According to PBEsol+DMFT, MnRh2Al3 in P4/mmm has a largest lasting magnetic moment of any d shell in the paramagnetic regime of 2.434 μB and a largest instantaneous d-shell magnetic moment of 2.878 μB. At the r²SCAN+D3(BJ) level, monoclinic MgO3Sn in P2_1/m (-3% biaxial strain in the (001) plane) shows a lowest zone-centre optic mode frequency (negative when imaginary) of 81.83 cm^-1. According to r²SCAN+rVV10, inverse Heusler GaMn2Ni in F-43m has a cell volume per atom of 13 Å^3/atom. According to PET-OMAD-S (machine-learned potential), rhombohedral B2O6PbSn in R-3 (+3% uniaxial strain along [0001], other dimensions held) has an E_strained − E_unstrained of 3.732 meV per atom and a σ (uniaxial, tension positive) of 3.052 GPa. At the r²SCAN+SOC level, trigonal Hg2Pb4Se5Te in P-3m1 shows a DOS within ~0.4 eV of EF of 0.160 states/eV per atom. At the r2SCAN level, trigonal AsBeCaH in P3m1 (on the lattice of SrBeAsH) shows a mean NN distance of 1.930 Å and a mean bond length between the Ca site and its 3 nearest neighbours of 2.375 Å. At the LDA level, orthorhombic AlInPSb in P222_1 shows a formation energy per atom of -0.2 eV per atom. At the PET-MAD-S 1.6 (machine-learned potential) level, tetragonal BeHgP4Si2 in I-4 shows a cell volume per atom of 19 Å^3/atom. According to SOGGA, rhombohedral Ge3Sn in R-3m has a DOS within ~0.2 eV of EF of 0.053 states/eV per atom. According to r2SCAN, rhombohedral S3V2 in R-3c (at 4 GPa) has a cell volume per atom of 15 Å^3/atom. At the LDA level, ScZn2Si in P4/mmm shows a lowest zone-centre optic mode frequency (negative when imaginary) of 122.6 cm^-1. At the HSE06 level, monoclinic Mg5S3Se2 in Cm (-2.4% biaxial strain in the (001) plane) shows a computed smallest direct gap of 3.871 eV.